Computed values

formula & space group & system & functional & D(E) averaged from about 0.4 eV below to about 0.4 eV above EF [states/eV per atom] \\
\hline
YRu2Ga2B & P4/mmm & cobalt substitutional on ruthenium, 1 in every 8 substituted & BLYP & 0.407 \\
purple plague (AuAl2) & - & nickel substitutional on gold, 1 in every 8 substituted & WC & 0.310 \\
V5W2Cr & I4/mmm & copper substitutional on chromium, 1 in every 4 substituted & HSE06 hybrid DFT & 0.777 \\
MgTi2C & P6_3/mmc & neutral magnesium-site vacancy, 32-site supercell & HSE06 hybrid DFT & 0.485 \\